CoLaPoO6 (P312, #149) was studied in DFT-r2SCAN (remark: without LO-TO splitting), where its ω_max(Γ) equals 658 cm^-1.

Within rVV10, monoclinic SiAs (C2/m) (at 6 GPa) (remark: without LO-TO splitting) is found to have an ω_max(Γ) of 517 cm^-1.